First-principles data

Q: What does PBEsol give for the (11-20) surface of GaAlP2 [P3m1] (7.7 Å film)?
A: The conduction band minimum below the vacuum level is 4.00 eV.